formula & method & energy difference for the hop (final minus initial) [eV] \\
\hline
B hopping along Si⁰-Si³⁺-O at a rough Si(001)/SiO2 interface (entry 34: Si-Si 2.35 Å, Si-O-Si 145°) & HSE06 & 0.270 \\
Si migration along the Si⁰–Si¹⁺–O pathway at the Si(001)/SiO$_2$ interface under -3.0% strain (model A, entry 18, Si–Si distance 2.35 Å, Si–O–Si angle 139°) & HSE06 & -0.470 \\
selenium diffusion step across site 1 (Si–O–Si = 114°) of amorphous SiO$_2$ network model B at a strain of -2.1% and a charge of -1, following Si(IV)–O–Al with Al substituted for Si(IV) & HSE06 & -0.640 \\
Si jump along CH$_2$–Si⁴⁺–O, with CH$_2$ on one O site, in SiO$_2$/Si(001) interface model B (around site 19, ∠Si–O–Si = 145° and 144°) & HSE06 (VASP, on relaxed structures, arrangements: 3, cutoff ev: 600, fock grid: Normal, force limit: 0.015) & 1.94 \\